When SnTaTi2 (P4_2/mmc) is calculated with r2SCAN meta-GGA, the unit cell dimension a is 5.232 Å, the c is 5.289 Å, the crystallographic density Dx is 9.069 g/cm³, the mean nearest-neighbour (NN) spacing is 2.689 Å, the shortest center-to-vertex distance in the Ta coordination polyhedron is 2.644 Å and the longest Ta–neighbour distance in the first coordination sphere is 3.205 Å.